First-principles data

| crystal | space group | system | method | result |
|---|---|---|---|---|
| cotunnite (PbCl2) | Pnma | temperature: 300, carriers: holes, doping: 19 | AMSET in r2SCAN with spin-orbit coupling | Seebeck coefficient calculated with AMSET at 300 K and a hole concentration of 10¹⁹ cm⁻³ 459 uV/K |
| MgAl2Te2Se2 | R-3m | - | r2SCAN+rVV10 | m_h* along the heaviest direction 22.93 m₀; separation ΔE between the top valence band and the next lower band at the hole band edge 0.00 eV; smallest splitting between the lowest and next conduction bands near the conduction band minimum 0.19 eV; minimum VB1–VB2 splitting over states near the VBM 0.00 eV; complexity factor N_v*K* for electrons 8.7 |